Calculated properties

crystal; symmetry; case; theory; remark; work function [eV]
monoclinic La3GaO; No. 12; (1 1 0) slab, 12.4 Å thin film; PBEsol; -; 2.50
FePt2Ga; I4/mmm; (100) surface, 3.9 Å film; PBEsol+SOC; -; 4.99
monoclinic PtNi3Si4; No. 11; (0 1 0) slab, 8.5 Å thin film; HSE06; -; 4.73
tetragonal Ti2Mo; No. 139; (0 0 1) slab, 14.1 Å thin film; PBEsol; -; 3.51
Ta2Fe3Co; -; (10-10) film, about 12 Å thick (on the ordered crystal's own axes); PBEsol; -; 4.36
hexagonal Y3Pt2AuZn3; No. 189; (10-10) slab, 18.9 Å thin film; r2SCAN+SOC; -; 3.27
orthorhombic YZr5Zn6; No. 71; (0 0 1) slab, 7.1 Å thin film; r2SCAN; -; 4.14
cubic CmO2; No. 225; (3 1 1) slab, 9.7 Å thin film; PBEsol+SOC; doubtful; 4.64
hexagonal ScNiSn; No. 189; (10-10) slab, 12.3 Å thin film; r2SCAN; -; 3.71
SrAg5In; I-4m2; (100) surface, 7.2 Å film; HSE06; -; 3.88
monoclinic Ni4CuSn; No. 12; (1 1 0) slab, 13.0 Å thin film; vdW-DF; -; 4.24
trigonal PtB; No. 164; (10-10) slab, 15.9 Å thin film; r2SCAN; doubtful; 5.47